| Crystal | Case | Theory | Average transverse stress at the stress maximum along the load axis, positive in tension [GPa] |
|---|---|---|---|
| perfect crystal of C11b MoSi2 | pulled normal to (112) at 0 K with the lateral lattice held and no shear, in its smallest cell, which allows no slip | r²SCAN | 8.6 |